First-principles data

## orthorhombic Ga5P2AsSb2 in Imm2
HSE results
unit cell dimension a: 4.085 Å
b-axis lattice constant: 4.085 Å
c: 28.90 Å
volumetric mass density: 5.021 g/cc
average distance from each atom to its closest neighbor: 2.469 Å
minimum distance between any two atoms: 2.423 Å

## monoclinic Mo4S5Se2Te in Pm
rVV10 results
theoretical energy gap: 0.78 eV

## orthorhombic SrZnGa in Imm2, (010) facet, t_film = 11.3 Å
HISS results
electron work function: 3.79 eV

## triclinic TaMo4Se10 in P1, tungsten-for-molybdenum substitution (site 3 of 4), 1/8 substitution
r2SCAN+D3(BJ) results
remark: doubtful: it includes the strain energy of another functional's geometry
substitution energy: 0.42 eV

## tetragonal CaMgSi2P4 in I-4, (100) facet, t_film = 12.6 Å
GGA-PBEsol results
electron affinity χ: 4.38 eV

## 6R-tantalum diselenide, lanthanum-for-tantalum substitution (site 1 of 2), 1/8 substitution
r2SCAN+rVV10 results
unit cell dimension a: 3.582 Å
c: 37.72 Å
average of the 6 shortest interatomic distances from the doping site: 2.822 Å
change in cell volume per atom: 5.831 %

## tetragonal CaBi in P4/mmm
PET-MAD-S 1.6 (machine-learned potential) results
formation energy from the elements: -0.85 eV atom⁻¹

## monoclinic lead metastannate in C2/m, (100) facet, t_film = 18.8 Å
r²SCAN results
electron affinity χ: 4.18 eV

## Fe3Al2 in Fdd2, (100) surface, 8.6 Å film
GGA-PBEsol results
remark: doubtful: the cells may differ in a second way, such as a distortion that only some of them made, so their differences needn't come from the stated change
density of states N(E) averaged over approximately E_F ± 0.2 eV: 0.917 states/eV per atom
spin polarisation of the electronic states near the Fermi level: -30.40 %
highest spin magnetic moment among all atomic sites: 2.194 μ_B

## ZrRu6P4 in P-6m2
N12 results
density of states N(E) averaged over approximately E_F ± 0.4 eV: 0.407 states/eV per atom

## monoclinic YInI6 in C2, 2D slab, thickness 1 layer
HSE06+D3 results
ionization potential (IP): 7.17 eV

## tetragonal Mg3Pt2Au in P4/mmm, neutral platinum monovacancy, 54-atom supercell, elemental reference states
GGA-PBEsol results
defect formation enthalpy ΔH_f: 1.82 eV

## orthorhombic AuAg3 in Cmcm, (010) facet, t_film = 9.9 Å
SevenNet-l3i5 (machine-learned potential) results
E_surf: 0.67 J/m^2

## tetragonal IrRhCo2 in I-4m2, iron-for-rhodium substitution, 1/9 substitution
GGA-PBEsol results
remark: doubtful
substitution energy: -0.10 eV

## triclinic InAlGa2P2Sb2 in P1
r²SCAN results
formation energy from the elements: -0.35 eV atom⁻¹

## rhombohedral LiLa2FeO6 in R-3, ruthenium-for-lithium substitution, 1/4 substitution
TASK results
remark: not the ground state; doubtful
M_tot per cell: 13 μ_B
highest spin magnetic moment among all atomic sites: 3.534 μ_B

## tetragonal CaIrAl5Ga in P4mm
SCAN+rVV10 results
theoretical energy gap: 0.00 eV

## tetragonal Ti2WNi in P4/mmm, (110) facet, t_film = 8.8 Å
r²SCAN results
density of states N(E) averaged over approximately E_F ± 0.2 eV: 1.137 states/eV per atom

## monoclinic Fe2Hf3Si4 in C2/m, neutral iron monovacancy, calculated in a cell of 36 atoms
GGA-PBEsol results
mean outward relaxation of the nearest neighbours around the defect: -0.149 Å
maximum atomic displacement in the host lattice: 0.230 Å

## cubic TaRhCoZn in F-43m, (110) facet, t_film = 4.2 Å
DFT-LDA results
net spin moment: 0.00 Bohr magnetons per atom

## rhombohedral La6IrCoPt2 in R3, neutral lanthanum-on-platinum antisite defect (next to 1 Ir and 6 La), calculated in a cell of 30 atoms
r2SCAN+rVV10 results
density of states N(E) averaged over approximately E_F ± 0.4 eV: 0.853 states/eV per atom

## trigonal Eu2H3Br in P-3m1
r²SCAN results
highest spin magnetic moment among all atomic sites: 6.559 μ_B

## rhombohedral GaAl2BAs4 in R3m, silicon-for-gallium substitution, 1/4 substitution
r²SCAN results
remark: doubtful
substitution energy: 1.47 eV

## hexagonal LaZnSi in P6_3/mmc, lithium-for-zinc substitution, 1/12 substitution
SG4 results
remark: doubtful: it includes the strain energy of another functional's geometry
substitution energy: 0.67 eV

## A15 V3Pd in Pm-3n, rhodium-for-palladium substitution, 1/8 substitution
HSE results
density of states N(E) averaged over approximately E_F ± 0.4 eV: 0.866 states/eV per atom

## La2InGa in Fm-3m, (110) surface, 16.2 Å film
GGA-PBEsol results
density of states N(E) averaged over approximately E_F ± 0.2 eV: 0.770 states/eV per atom

## monoclinic ordered Sb2S1.5Te1.5 in P2/m, 2D slab, thickness 1 layer
HSE06+D3(BJ) results
theoretical smallest direct gap: 0.542 eV

## orthorhombic LaYZn4Ga4 in Cmmm
r²SCAN results
formation energy from the elements: -0.51 eV atom⁻¹

## trigonal HfZrTiS6 in P3m1, nitrogen-for-sulfur substitution (site 1 of 6), 1/24 substitution
HSE06+D3(BJ) results
remark: doubtful
theoretical largest spacing between adjacent energy levels near the Fermi level: 0.728 eV
M_tot per cell: 0.500 μ_B
highest spin magnetic moment among all atomic sites: 0.111 μ_B

## orthorhombic CdHg4Se2Te3 in F222
TM results
theoretical HOMO-LUMO gap: 0.000 eV

## Pd2Au2AgCu2 in C2/m, (001) surface, 11.8 Å film
r²SCAN results
electron work function: 4.75 eV

## cubic PdAgTl2Cl6 in Fm-3m, lead-for-thallium substitution, 1/8 substitution
r²SCAN results
remark: doubtful
substitution energy: 0.01 eV